Calculated properties

Formula & System & Theory & Remark & Result \\
\hline
amorphous phase of In-Ga-Zn-O with 5:1:6 cation stoichiometry & O atom (bonded to 1 Ga and 2 Zn; 1.74 Å from the defect) at interstitial H (charge -1; as a hydroxyl; nearest metals Zn at 2.5 Å, Zn at 2.6 Å, Ga at 2.6 Å, Zn at 2.7 Å and Zn at 3.0 Å) & r2SCAN & not checked against measurements; a learned potential made the glass; it may ionize in a larger cell; metals trap two of the electrons, and in HSE06 such forms are almost never as stable as charge +1; includes a lasting rearrangement of the glass; without the cell's charged background, about 0.2 eV higher per unit of positive charge; with the core hole its sign may differ & initial-state O 1s core-level binding energy shift relative to the O average in the defect-free film 0.27 eV; ΔE_B(O 1s, initial state) with respect to the same site in the defect-free cell 0.26 eV \\
amorphous Ga-Zn oxide (Ga:Zn = 1:2) & O atom (bonded to 1 Ga and 3 Zn; 2.73 Å from the defect) at interstitial H (charge +1; as a hydroxyl; nearest metals Zn at 2.3 Å, Zn at 2.4 Å, Ga at 2.5 Å, Zn at 2.8 Å and Zn at 3.0 Å) & r2SCAN & not checked against measurements; a learned potential made the glass; without the cell's charged background, about 0.2 eV higher per unit of positive charge; with the core hole its sign may differ & initial-state O 1s core-level binding energy shift relative to the O average in the defect-free film 0.36 eV; ΔE_B(O 1s, initial state) with respect to the same site in the defect-free cell 0.08 eV \\
amorphous Ga2O3 & O atom (neighbours Ga at 1.84 Å (which has 4 O), Ga at 1.87 Å (4 O), Ga at 1.94 Å (4 O)), defect-free, quenched sample 7 & r2SCAN & not checked against measurements; a learned potential made the glass & initial-state O 1s core-level binding energy shift relative to the O average in the defect-free film 0.79 eV \\
amorphous In-Ga-O with In:Ga = 1:1 & O atom (bonded to 2 In and 2 Ga; 3.06 Å from the defect) at an O vacancy with one H 3.3 Å away (charge -1; as H on metal; the missing O was bonded to 1 In and 2 Ga; the metals nearest to the vacant site are In at 1.5 Å, Ga at 1.7 Å, Ga at 2.7 Å, Ga at 3.5 Å and In at 3.7 Å) & r2SCAN & not checked against measurements; a learned potential made the glass; metals trap two of the electrons, and in HSE06 such forms are almost never as stable as charge +1; without the cell's charged background, about 0.2 eV higher per unit of positive charge; with the core hole its sign may differ & initial-state O 1s core-level binding energy shift relative to the O average in the defect-free film 0.28 eV; ΔE_B(O 1s, initial state) with respect to the same site in the defect-free cell -0.20 eV \\
melt-quenched amorphous InGaZnO4 (quench rate 270 K/ps) & O atom (bonded to 3 In and 1 Ga; 3.84 Å from the defect) at interstitial H (charge +1; as a hydroxyl; nearest metals Ga at 2.4 Å, Zn at 2.5 Å, Ga at 3.2 Å, Ga at 3.3 Å and In at 3.4 Å) & r2SCAN & not checked against measurements; a learned potential made the glass; without the cell's charged background, about 0.2 eV higher per unit of positive charge; with the core hole its sign may differ & initial-state O 1s core-level binding energy shift relative to the O average in the defect-free film 0.61 eV; ΔE_B(O 1s, initial state) with respect to the same site in the defect-free cell 0.31 eV \\
amorphous Ga-Zn-O with Ga:Zn = 5:1 & O atom (bonded to 3 Ga and 1 Zn; 2.26 Å from the defect) at an O vacancy holding one H (charge -1; as H on metal; the missing O was bonded to 3 Ga; nearest metals Ga at 1.6 Å, Ga at 1.7 Å, Ga at 2.1 Å, Ga at 3.2 Å and Ga at 3.6 Å) & r2SCAN & not checked against measurements; a learned potential made the glass; metals trap two of the electrons; without the cell's charged background, about 0.2 eV higher per unit of positive charge; with the core hole its sign may differ & initial-state O 1s core-level binding energy shift relative to the O average in the defect-free film -0.02 eV; ΔE_B(O 1s, initial state) with respect to the same site in the defect-free cell 0.04 eV \\
amorphous In-Ga oxide (In:Ga = 1:2) & O atom (bonded to 3 Ga; 3.86 Å from the defect) at an O vacancy (charge +2; the missing O was bonded to 1 In and 2 Ga; nearest metals In at 2.1 Å, Ga at 2.2 Å, Ga at 2.4 Å, Ga at 3.0 Å and Ga at 3.7 Å) & r2SCAN & not checked against measurements; a learned potential made the glass; includes a lasting rearrangement of the glass; without the cell's charged background, about 0.2 eV higher per unit of positive charge; with the core hole its sign may differ & initial-state O 1s core-level binding energy shift relative to the O average in the defect-free film 0.67 eV; ΔE_B(O 1s, initial state) with respect to the same site in the defect-free cell 0.44 eV \\
amorphous phase of In-Ga-Zn-O with 1:3:6 cation stoichiometry & O atom (bonded to 2 Ga and 2 Zn; 3.80 Å from the defect) at interstitial H (charge +1; as a hydroxyl; nearest metals Zn at 2.3 Å, Ga at 2.5 Å, Ga at 2.6 Å, Zn at 2.7 Å and Ga at 3.1 Å) & r2SCAN & not checked against measurements; a learned potential made the glass; without the cell's charged background, about 0.2 eV higher per unit of positive charge; with the core hole its sign may differ & initial-state O 1s core-level binding energy shift relative to the O average in the defect-free film 1.11 eV; ΔE_B(O 1s, initial state) with respect to the same site in the defect-free cell 0.27 eV \\
amorphous phase of In-Ga-Zn-O with 1:1:4 cation stoichiometry & O atom (bonded to 2 In and 1 Ga; 3.36 Å from the defect) at an O vacancy with one H 4.2 Å away (charge -1; as H on metal; the missing O was bonded to 4 Zn; the metals nearest to the vacant site are Zn at 1.5 Å, Zn at 1.7 Å, In at 2.1 Å, Zn at 2.7 Å and Zn at 3.3 Å) & r2SCAN & not checked against measurements; a learned potential made the glass; it may ionize in a larger cell; metals trap two of the electrons, and in HSE06 such forms are almost never as stable as charge +1; without the cell's charged background, about 0.2 eV higher per unit of positive charge; with the core hole its sign may differ & initial-state O 1s core-level binding energy shift relative to the O average in the defect-free film -0.32 eV; ΔE_B(O 1s, initial state) with respect to the same site in the defect-free cell 0.01 eV \\
amorphous phase of In-Ga-Zn-O with 3:2:1 cation stoichiometry & O atom (bonded to 4 In; 3.46 Å from the defect) at an O vacancy (charge +2; the missing O was bonded to 4 In; nearest metals In at 2.2 Å, In at 2.4 Å, In at 2.5 Å, In at 2.5 Å and In at 3.0 Å) & r2SCAN & not checked against measurements; a learned potential made the glass; without the cell's charged background, about 0.2 eV higher per unit of positive charge; with the core hole its sign may differ & initial-state O 1s core-level binding energy shift relative to the O average in the defect-free film -0.01 eV; ΔE_B(O 1s, initial state) with respect to the same site in the defect-free cell 0.20 eV \\
amorphous In-Zn oxide (In:Zn = 1:3) & O atom (bonded to 4 Zn; 3.27 Å from the defect) at an O vacancy (charge +2; the missing O was bonded to 2 In and 2 Zn; nearest metals Zn at 2.1 Å, Zn at 2.5 Å, In at 2.5 Å, Zn at 2.9 Å and In at 2.9 Å) & r2SCAN & not checked against measurements; a learned potential made the glass; includes a lasting rearrangement of the glass; without the cell's charged background, about 0.2 eV higher per unit of positive charge; with the core hole its sign may differ & initial-state O 1s core-level binding energy shift relative to the O average in the defect-free film 0.39 eV; ΔE_B(O 1s, initial state) with respect to the same site in the defect-free cell 0.19 eV \\
amorphous In-Ga-O with In:Ga = 3:1 & O atom (neighbours In at 2.03 Å (which has 4 O), In at 2.11 Å (5 O), In at 2.13 Å (6 O); 3.08 Å from the defect) at an O vacancy (charge +2; the missing O was bonded to 2 In and 1 Ga; nearest metals Ga at 2.0 Å, In at 2.5 Å, In at 3.0 Å, In at 3.2 Å and Ga at 3.4 Å) & r2SCAN & not checked against measurements; a learned potential made the glass; includes a lasting rearrangement of the glass; without the cell's charged background, about 0.2 eV higher per unit of positive charge; with the core hole its sign may differ & initial-state O 1s core-level binding energy shift relative to the O average in the defect-free film -0.29 eV; ΔE_B(O 1s, initial state) with respect to the same site in the defect-free cell -0.70 eV \\